Simulation summary

Compound, Case, Functional, Remark, Result
gaseous GeMe2Cl2, name: dichlorodimethylgermane, r²SCAN-D4//ωB97X-D3(BJ), not checked against measurements, ionization energy without geometry relaxation 10.07 eV; adiabatic ionization energy (AIE) 9.79 eV; adiabatic electron affinity (AEA) 0.76 eV; vertical electron detachment energy of the anion 2.65 eV
gaseous pyrrole, -, B2GP-PLYP-D3(BJ)//ωB97X-D3(BJ), -, ionization energy without geometry relaxation 8.33 eV; adiabatic ionization energy (AIE) 8.11 eV
gaseous Sn(NH2)4, name: tetraamidotin, r²SCAN-D4//ωB97X-D3(BJ), not checked against measurements, ionization energy without geometry relaxation 8.32 eV; adiabatic ionization energy (AIE) 8.19 eV; adiabatic electron affinity (AEA) 0.26 eV; vertical electron detachment energy of the anion 1.37 eV
gaseous FeBr2(CO)4, name: dibromotetracarbonyliron, r²SCAN-D4//ωB97X-D3(BJ), not checked against measurements, ionization energy without geometry relaxation 8.62 eV; adiabatic ionization energy (AIE) 8.64 eV; electron affinity (vertical) 1.72 eV; adiabatic electron affinity (AEA) 2.53 eV; vertical electron detachment energy of the anion 3.26 eV
gaseous BMe2(NH2), name: aminodimethylborane, ωB97M-V//ωB97X-D3(BJ), -, ionization energy without geometry relaxation 10.52 eV
gaseous AuCl2, name: gold dichloride, CCSD(T)//ωB97X-D3(BJ), not checked against measurements, ionization energy without geometry relaxation 10.83 eV; electron affinity (vertical) 4.48 eV; adiabatic electron affinity (AEA) 4.57 eV; vertical electron detachment energy of the anion 4.78 eV
gaseous ZnH(SiMe3), name: hydrido(trimethylsilyl)zinc, B2GP-PLYP-D3(BJ)//ωB97X-D3(BJ), not checked against measurements, ionization energy without geometry relaxation 8.53 eV; adiabatic ionization energy (AIE) 7.92 eV
gaseous IrBr, name: iridium monobromide, PBE0-D3(BJ)//ωB97X-D3(BJ), not checked against measurements, ionization energy without geometry relaxation 8.79 eV; adiabatic ionization energy (AIE) 8.80 eV